Computed values

HgCdZn2Se4 in Pmm2 | PET-OMat-S (machine-learned potential) | minimum optical phonon frequency ω_min at the Γ point (imaginary modes negative) 25.05 cm^-1 | average lattice thermal conductivity at 300 K 1.771 W/mK | orientation-averaged phonon thermal conductivity at 300 K for isotopically pure material 1.799 W/mK
RuPtNi2Ge2 in P4mm | r²SCAN | calculated VBM–CBM gap 0.0 eV
3R-Lu2CCl2, under 4.5 GPa pressure | HSE06+D3(BJ) | minimum optical phonon frequency ω_min at the Γ point (imaginary modes negative) 101.8 cm^-1
Ba3Sb2O8 in R-3m, biaxial ε_∥ = +1.2%, (0001) plane | GGA-PBEsol | total energy per atom referenced to zero strain 1.486 meV atom⁻¹ | mean in-plane stress (negative in compression) 1.131 GPa
ordered Zr0.2Ti0.8C in I4/m | PET-OMAD-S (machine-learned potential) (remark: without LO-TO splitting) | highest-frequency Γ mode without LO–TO splitting 683 cm^-1
TiPdGe in F-43m, biaxial ε_∥ = -1.5%, (110) plane | PET-OMat-S (machine-learned potential) | minimum optical phonon frequency ω_min at the Γ point (imaginary modes negative) 202.8 cm^-1
LuAgF4 in P4/mmm | SCAN (remark: doubtful: it includes the strain energy of another functional's geometry) | ΔH_f -3.2 eV/atom
Ba2CaPbTe4 in P2/m | GGA-PBEsol (remark: without LO-TO splitting) | highest-frequency Γ mode without LO–TO splitting 166 cm^-1